Calculated properties

Within phonons alone in r²SCAN, at 300 K, La3S4 (I4/mmm) is found to have an electronic mean free path ℓ at T = 300 K of 8.4 nm and an intrinsic (phonon-limited) resistivity ρ at 300 K of 38.01 uOhm cm. Experimentally, La3S4 (cubic, I-43d) has a resistivity of 350 μΩ cm (300 K).
Ba₄SbCl₅ (Immm, no. 71) was studied in HSEsol, where its E_f equals -2.39 eV atom⁻¹.